DFT results

compound & symmetry & theory & remark & energy of mixing from Ag and Cu in the Fm-3m structure [meV/atom] \\
\hline
Cu5Ag3 intermetallic & I4/mmm & r²SCAN+D3(BJ)-ATM & doubtful: the cell and its end members may not have kept one structure & 143.3 \\